DFT results

formula & system & theory & remark & E_t − E_v (+4/+2), 4H-SiC [eV] & E_t − E_v (+3/+2), 4H-SiC [eV] \\
\hline
regular C-C bond with added 2 H near the interface of SiO2 on the polar faces of 4H-SiC (model 4) & 1.1 Å deep in 4H-SiC, interface 1, Si-face (0001) 4H-SiC/SiO₂ & TASK & one site in one model; one charge is only metastable; the passivant doesn't stay bonded at the defect; the defect moves or rebonds away from this site; the same calculation in HSE06 missed its lab check & -1.38 & -2.76 \\